Calculated properties

We ran r²SCAN on AlInO4Zn(11-20) surface [R3m] (6.6 Å thick layer) and found that its specific surface energy is 1.27 J/m².

When the (010) surface of CoNiGeSi [Pmc21] (17.5 Å film) is calculated with PET-OMat-S (machine-learned potential), the specific surface energy is 1.88 J/m².

We ran GGA-PBE on the (110) surface of rock-salt InP [Fm-3m] (3.9 Å film) and found that its specific surface energy is 0.45 J/m². Experimentally, InP (F-43m) has a surface energy of 0.86 J/m² (single crystal, (110) face, indentation bend fracture).

When ordered Ta0.5Nb0.5N(11-20) surface [P-6m2] (5.8 Å thick layer) is calculated with GGA-PBE (remark: doubtful: it includes the strain energy of another functional's geometry), the specific surface energy is 3.02 J/m².

When the (11-20) surface of Cs2PtC2 [P-3m1] (8.6 Å film) is calculated with r²SCAN, the specific surface energy is 0.35 J/m².

We ran DFT-LDA on Al2N3Ru(010) surface [Pmmn] (8.3 Å thick layer) (remark: doubtful: it includes the strain energy of another functional's geometry) and found that its specific surface energy is 1.59 J/m².

We ran DFT-LDA on InNbSi2(11-20) surface [R3m] (3.4 Å thick layer) (remark: doubtful: it includes the strain energy of another functional's geometry) and found that its specific surface energy is 1.18 J/m².

When double perovskite barium yttrium tantalate(110) surface [Fm-3m] (11.9 Å thick layer) is calculated with GGA-PBEsol, the specific surface energy is 1.36 J/m².

When L10 FeNi(110) surface (7.0 Å thick layer) is calculated with EAM (force field), the specific surface energy is 1.90 J/m².

When As2NiSn(11-20) surface [R3m] (8.0 Å thick layer) is calculated with GGA-PBE, the specific surface energy is 0.26 J/m².

We ran RPBE on ordered Hf1.5Ti0.5NbN3(100) surface [C2/m] (13.4 Å thick layer) (remark: doubtful: it includes the strain energy of another functional's geometry) and found that its specific surface energy is 1.13 J/m².

We ran GGA-PBEsol on the (11-20) surface of K5Cl3Br2 [R-3m] (6.8 Å film) and found that its specific surface energy is 0.26 J/m².